DFT results

Crystal; Symmetry; System; Theory; Remark; Result
VO(AsO4); Pnma, #62; electron carriers; r²SCAN + spin-orbit coupling; The electrons are so heavy that they may hop rather than move in bands, which the calculation assumes; "Seebeck coefficient at 300 K and a carrier concentration of 1e+18 cm⁻³ -726 μV/K; Seebeck coefficient at 300 K and a carrier concentration of 1e+19 cm⁻³ -528 μV/K; Seebeck coefficient at 300 K and a carrier concentration of 1e+20 cm⁻³ -330 μV/K; Seebeck coefficient at 300 K and a carrier concentration of 1e+21 cm⁻³ -134 μV/K"
CuPt-type In0.5Ga0.5P; -; -; r2SCAN; signs depend on the cell's orientation; "r33 (electronic contribution) -4.14 pm/V; r22 (electronic contribution) 1.81 pm/V; r51 (electronic contribution) 1.13 pm/V; r13 (electronic contribution) 1.14 pm/V"
Sn3As4; P-43m; electrons; HSE06 + spin-orbit coupling; -; "Seebeck coefficient at 900 K and a carrier concentration of 1e+18 cm⁻³ -585 μV/K; Seebeck coefficient at 900 K and a carrier concentration of 1e+19 cm⁻³ -413 μV/K; Seebeck coefficient at 900 K and a carrier concentration of 1e+20 cm⁻³ -230 μV/K; Seebeck coefficient at 900 K and a carrier concentration of 1e+21 cm⁻³ -97 μV/K"
YbAuBi; P63mc, #186; -; r2SCAN; -; "critical temperature T_c (Coulomb pseudopotential μ* = 0.10) 0.00 K; critical temperature T_c (Coulomb pseudopotential μ* = 0.16) 0.00 K"